Computed values

CInZr2 MAX phase was studied in DFT (PBEsol), where its near-Fermi-level density of states (DOS, window half-width ≈ 0.2 eV) equals 0.281 states/eV per atom.
Ni2GeSi (Pmc21) (+2.25% shear strain between [010] and [001]) was studied in DFT (PBEsol), where its near-Fermi-level density of states (DOS, window half-width ≈ 0.2 eV) equals 0.307 states/eV per atom.
orthorhombic B2Ru was studied in DFT (LDA), where its near-Fermi-level density of states (DOS, window half-width ≈ 0.2 eV) equals 0.213 states/eV per atom.
rhombohedral CNVW (R3m) (-2% uniaxial strain along [0001]) was studied in DFT (r2SCAN), where its near-Fermi-level density of states (DOS, window half-width ≈ 0.2 eV) equals 0.440 states/eV per atom, its Fermi velocity averaged over the Fermi surface equals 4.497 10⁵ m/s, its energy difference ΔE with respect to the unstrained lattice equals 4.752 meV/atom and its tension-positive uniaxial stress equals -7.618 GPa.
Hf2NbN3 (P-3m1) was studied in r2SCAN+rVV10, where its near-Fermi-level density of states (DOS, window half-width ≈ 0.2 eV) equals 0.310 states/eV per atom.
A 2D sheet of Te2V was studied in WC (remark: doubtful), where its near-Fermi-level density of states (DOS, window half-width ≈ 0.2 eV) equals 0.690 states/eV per atom and its largest single-site spin moment (m_max) equals 0.510 μ_B.
Within DFT (PBE), hexagonal NbS4W (P-6m2) (on the lattice of WVS4) is found to have a near-Fermi-level density of states (DOS, window half-width ≈ 0.2 eV) of 0.404 states/eV per atom.
Within WC+SOC, L12 GaPt3 is found to have a near-Fermi-level density of states (DOS, window half-width ≈ 0.2 eV) of 0.580 states/eV per atom and a Fermi velocity averaged over the Fermi surface of 3.448 10⁵ m/s.
Within rSCAN, alpha-MoSi2 (I4/mmm) (-0.8% uniaxial strain along [110]) is found to have a near-Fermi-level density of states (DOS, window half-width ≈ 0.2 eV) of 0.073 states/eV per atom.
Within DFT (LDA), a 2D sheet of Cu2O3Zn is found to have a near-Fermi-level density of states (DOS, window half-width ≈ 0.2 eV) of 0.354 states/eV per atom.
tetragonal CoMo2Ni2 (I4mm) was studied in DFT (PBEsol) (remark: doubtful), where its near-Fermi-level density of states (DOS, window half-width ≈ 0.2 eV) equals 1.056 states/eV per atom.
Nb (Im-3m) was studied in DFT (PBEsol), where its near-Fermi-level density of states (DOS, window half-width ≈ 0.2 eV) equals 1.551 states/eV per atom and its Fermi velocity averaged over the Fermi surface equals 5.510 10⁵ m/s.
Within DFT (r2SCAN), L10-ordered GaMn is found to have a near-Fermi-level density of states (DOS, window half-width ≈ 0.2 eV) of 0.475 states/eV per atom, a Fermi velocity averaged over the Fermi surface of 5.519 10⁵ m/s, a spin polarization ratio near the Fermi energy of -22.73 % and a largest single-site spin moment (m_max) of 3.039 μ_B.
Within DFT (PBE), PtCoSi (F-43m) is found to have a near-Fermi-level density of states (DOS, window half-width ≈ 0.2 eV) of 0.520 states/eV per atom, a Fermi velocity averaged over the Fermi surface of 5.574 10⁵ m/s, a GH of 72.84 GPa, a modulus of elasticity (Hill average) of 194.9 GPa, a C11 of 344.3 GPa and a C12 of 128.5 GPa.
hexagonal AuCd (P-6m2) was studied in DFT (PBE), where its near-Fermi-level density of states (DOS, window half-width ≈ 0.2 eV) equals 0.315 states/eV per atom.
Within DFT (LDA), monoclinic MoSe4Ta (Cm) (+2% biaxial strain in the (100) plane) is found to have a near-Fermi-level density of states (DOS, window half-width ≈ 0.2 eV) of 0.525 states/eV per atom.
Within DFT (PBEsol), monoclinic Mo2TaW3 (Cm) is found to have a near-Fermi-level density of states (DOS, window half-width ≈ 0.2 eV) of 0.415 states/eV per atom.
TiAl3-type Ga3Nb was studied in DFT (PBE), where its near-Fermi-level density of states (DOS, window half-width ≈ 0.2 eV) equals 0.165 states/eV per atom and its Fermi velocity averaged over the Fermi surface equals 3.358 10⁵ m/s.
Within PW91+SOC, antifluorite Cu2Te (at 9 GPa) is found to have a near-Fermi-level density of states (DOS, window half-width ≈ 0.2 eV) of 0.045 states/eV per atom.
Within DFT (LDA), monoclinic Pt2SSeTe2 (Pm) (+2% biaxial strain in the (001) plane) is found to have a near-Fermi-level density of states (DOS, window half-width ≈ 0.2 eV) of 0.330 states/eV per atom.
Within DFT (PBE), B2 AlCo is found to have a near-Fermi-level density of states (DOS, window half-width ≈ 0.2 eV) of 0.447 states/eV per atom and a Fermi velocity averaged over the Fermi surface of 3.164 10⁵ m/s.
Within DFT (PBE), a sheet of ZrTe2 (+0.75% biaxial strain in its plane) is found to have a near-Fermi-level density of states (DOS, window half-width ≈ 0.2 eV) of 0.320 states/eV per atom.
Within DFT (PBEsol), hexagonal GePt2 (P63/mmc) (at 20 GPa) is found to have a near-Fermi-level density of states (DOS, window half-width ≈ 0.2 eV) of 0.590 states/eV per atom.
Within DFT (LDA), cubic Fe4N (P-43m) is found to have a near-Fermi-level density of states (DOS, window half-width ≈ 0.2 eV) of 1.252 states/eV per atom, a spin polarization ratio near the Fermi energy of -48.60 % and a largest single-site spin moment (m_max) of 1.908 μ_B. When Fe4N (perovskite type, Pm-3m) is measured, the ordered moment is 2 μB (for Fe, Fe(f) site).
Within DFT (LDA), hexagonal Ti5Zr (P-6m2) (+1% uniaxial strain along [11-20]) is found to have a near-Fermi-level density of states (DOS, window half-width ≈ 0.2 eV) of 1.045 states/eV per atom.
Within DFT (r2SCAN), tetragonal AgBi (P4/mmm) is found to have a near-Fermi-level density of states (DOS, window half-width ≈ 0.2 eV) of 0.370 states/eV per atom and a Fermi velocity averaged over the Fermi surface of 12.21 10⁵ m/s.
trigonal Mo2ReS6 (P3m1) (+3% biaxial strain in the (0001) plane) was studied in PBE+D3(BJ), where its near-Fermi-level density of states (DOS, window half-width ≈ 0.2 eV) equals 0.353 states/eV per atom, its spin polarization ratio near the Fermi energy equals 15.70 %, its largest single-site spin moment (m_max) equals 0.366 μ_B, its energy difference ΔE with respect to the unstrained lattice equals 15.72 meV/atom and its direction-averaged in-plane stress σip (positive for tension) equals 5.027 GPa.
Within DFT (r2SCAN), eta-AuSn4 (Ccce) (-0.5% biaxial strain in the (001) plane) is found to have a near-Fermi-level density of states (DOS, window half-width ≈ 0.2 eV) of 0.400 states/eV per atom, an energy difference ΔE with respect to the unstrained lattice of 0.467 meV/atom and a direction-averaged in-plane stress σip (positive for tension) of -0.572 GPa.
tetragonal GeMoSi (I4mm) (+1% biaxial strain in the (001) plane) was studied in DFT (PBEsol) (remark: doubtful), where its near-Fermi-level density of states (DOS, window half-width ≈ 0.2 eV) equals 0.117 states/eV per atom.
beta-Zr (Im-3m) was studied in DFT (PBEsol), where its near-Fermi-level density of states (DOS, window half-width ≈ 0.2 eV) equals 1.839 states/eV per atom and its Fermi velocity averaged over the Fermi surface equals 3.989 10⁵ m/s.
Within GFN1-xTB (tight binding), trigonal C5NbSi4 (P3m1) is found to have a near-Fermi-level density of states (DOS, window half-width ≈ 0.2 eV) of 0.435 states/eV per atom.
C49 Si2Ti was studied in DFT (LDA), where its near-Fermi-level density of states (DOS, window half-width ≈ 0.2 eV) equals 0.260 states/eV per atom.